Computed values

Calculations on Mo thermal ALD process Mo(C6H6)2/O2/H2 on Mo(110) (doses: 10 Pa for 2 s then 100 Pa for 10 s then 100 Pa for 10 s, with 5 s purges) with a mean-field microkinetic model on RPBE//rev-vdW-DF2 (worse than guessing on published processes) (remark: this model missed its lab check; the model has no sink for the precursor's carbon, so any that stays limits growth; saturation is unsure, as dense layers rebuild the surface; unlimited, CVD-like growth from an endless supply of gas, with solid Mo2C favoured) yield a net Mo loading per cycle at T = 100 °C of 4.2 atoms/nm².